When the (001) surface of FeNi2 (Cmcm) (8.7 Å film) is calculated with MACE-MPA-0 (machine-learned potential), the surface energy σ is 2.55 J m-2.

We ran hybrid DFT (HSE06) on a (101) slab of tetragonal BaFe₂Si₂ (I4/mmm) (film 11.4 angstroms in thickness) (remark: doubtful: it includes the strain energy of another functional's geometry) and found that its surface energy σ is -0.65 J m-2.